First-principles data

We ran PBEsol ΔSCF on r²SCAN+rVV10 geometries on a surface Ti atom (bonded to 8 Si, and to Cl and Mo of the adsorbate; 0.1 Å above the adsorbate-free surface's top heavy atom) beside reacted MoO2Cl2 (split into ClMoO2 (on Si and Ti) and Cl (on Ti)) on bare, unpassivated (001) surface of the C54 polymorph of TiSi2 (coverage 0.64 × 10¹⁴ cm⁻²) (remark: its lab check passed, but had no case like this; the thin slab distorts; the surface is metastable, as it has a lower form; other products may be lower) and found that its ΔBE(Ti 2p3/2) vs. the substrate peak is 0.58 eV.